DFT results

formula; space group; method; result; measured
CsTaCl6; R-3; rev-vdW-DF2; "mass density 3.82 g/cm3; E_compound − E_competing phases 7 meV per atom"; -
gamma-Ti3O5; -; r²SCAN+U; mass density 4.26 g/cm3; density = 4.35 g/cm³ (γ, monoclinic, X-ray density)
InLaH; P4/mmm, tetragonal; r²SCAN; "mass density 6.90 g/cm3; cohesive energy Ec 3.34 eV atom⁻¹; density of states at the Fermi level 0.468 per eV per atom"; -
Cr3Mn2Li3Se8; P-3m1, trigonal; r²SCAN+rVV10; "mass density 5.20 g/cm3; E_compound − E_competing phases 26 meV per atom; cohesive energy Ec 3.84 eV atom⁻¹"; -